Calculated properties

Q: What does r2SCAN+D4 give for CuGa2O3(OH) (P21/m, #11)?
A: The net magnetic moment is 0.00 μB per atom.